First-principles data

We ran LDA on hexagonal LiCuS [P6₃/mmc] and found that its formation enthalpy is -0.8 eV per atom.
When rhombohedral Sc₃Ga₂Al₂N₇ [R-3m] (on the lattice of Sc3In2Al2N7) is calculated with PBEsol, the minimum optical phonon frequency ω_min at the Γ point (imaginary modes negative) is -115.7 cm^-1.
We ran N12 on rhombohedral Zr₂Pd₃Si [R-3m] and found that its formation enthalpy is -0.7 eV per atom.
When CsHO [Cmc21] is calculated with mBEEF, the volume is 21 Å³ per atom.